c-Si, osmium in an interstitial position (Osᵢ), charge -1, spin 1/2, about D2d symmetry, nucleus: Si with 4 Si at 2.35 to 2.36 Å, 5.95 Å from the atom with the most spin, mean of 8 alike by DFT-HSE06 (remark: the isotropic part lacks core polarization) → ²⁹Si A-tensor principal component of least magnitude -5.92 MHz, ²⁹Si principal hyperfine coupling constant (intermediate in magnitude) -6.08 MHz, silicon-29 hyperfine interaction along the principal axis of strongest coupling -7.85 MHz